Simulation summary

Compound	Space group	System	Functional	Remark	log₁₀ c_eq (dissolved Br atoms per host atom, T = 100 °C)	log₁₀ c_eq (dissolved Br atoms per host atom, T = 400 °C)	log₁₀ c_eq (dissolved Br atoms per host atom, T = 800 °C)
Ni₃Si (trinickel silicide)	#221	interstitial Br atom, Br pushes one Si aside and takes its lattice position, HBr/H₂ atmosphere at 1 bar of each gas, barring compound formation	r2SCAN+rVV10 on rescaled r2SCAN geometries	not checked against measurements; the small cell strains the interstitial, raising its energy	-116.0	-66.1	-42.9
TiSi₂ (titanium disilicide)	#63	interstitial Br atom, kick-out configuration with Br on the Si site, in equilibrium with 1 bar Br₂, provided no compound precipitates	RPBE on rescaled r2SCAN geometries	not checked against measurements; the lowest interstitial has a host atom off its site, which may take a high barrier to reach	-102.9	-59.1	-38.8